a C vacancy near the interface of SiO2 on 4H-SiC(1-100), 1.2 Å into the 4H-SiC from interface 2, at a site bonded to 4 Si by HISS (remark: one site in one model; a metastable level in HSE06; the carrier is trapped on other atoms nearby; involves a charge that breaks a bond of the interface's own; the same calculation in HSE06 missed its lab check) → transition level above valence band of 4H-SiC (-1/-2) 2.97 eV